DFT results

crystal; space group; system; functional; remark; result
orthorhombic GdPd₂Ga; Pnma, no. 62; -; r2SCAN meta-GGA; -; K_0 115 GPa
orthorhombic ordered Hf₀.₁₂₅Ti₀.₈₇₅Sn₂O₄; I222, no. 23; -; r2SCAN meta-GGA; -; net spin moment 0.00 μB/atom
BaSbTe3; P212121; -; r2SCAN+rVV10; -; K_0 28 GPa
cubic MgTe; F-43m, no. 216; -; r2SCAN+rVV10; -; "average surface energy of the equilibrium crystal shape 0.47 J/m2; area fraction of the dominant facet family in the Wulff shape 99 %; flatness of the minimum-surface-energy crystal shape 1; elongation of the equilibrium crystal habit 1; equilibrium morphology sphericity 0.91; formation energy of a 5-nanometer particle -0.899 eV per atom"
orthorhombic HfV₂O₆; Pbcn, no. 60; -; r2SCAN+U; -; calculated bandgap 0.85 eV
Ca3Bi2Te6; R-3m; (0001) surface; r2SCAN+rVV10; -; γ_surf 0.15 J/m2
stannite-type CuZn₂GaS₄; -; -; HSE06 hybrid DFT; -; "calculated minimum direct band gap 2.63 eV; calculated energy gap including spin-orbit interaction 2.63 eV"
cubic NaBaYWO₆; F-43m, no. 216; -; HSE06 hybrid DFT; -; calculated minimum direct band gap 3.96 eV
Al8Sb7N; F-43m; -; r2SCAN+rVV10; -; net spin moment 0.00 μB/atom
Sc3PN; Pnma; (011) surface; r2SCAN meta-GGA; -; γ_surf 1.58 J/m2
tetragonal InSb₂Te; P4/mmm, no. 123; (210) surface plane; r2SCAN+rVV10; -; γ_surf 0.46 J/m2
tetragonal CuGa₂AsSe₂; I-4m2, no. 119; -; DD-r2SCANH with spin-orbit coupling; -; difference between the lowest direct and fundamental band gaps (E_dir − E_g) in DD-r2SCANH 0.00 eV
orthorhombic La₂CoO₄; -; -; r2SCAN (on a learned potential's structures, which DFT didn't relax again where its forces were small, with any size correction from that potential's own relaxations); here with no correction for the supercell's size; 3D O vacancy migration barrier 1.46 eV
ilmenite-type CuVO₃; R-3, no. 148; -; r2SCAN meta-GGA; -; ε_elec from r2SCAN 17.62
rhombohedral Li₃NdSe₃; R-3, no. 148; -; r2SCAN meta-GGA; -; "shear elastic modulus 25 GPa; Young's modulus 61 GPa"
cubic OsCu₆₃; Fm-3m, no. 225; -; r2SCAN meta-GGA; -; mean atomic volume 11.5 A^3/atom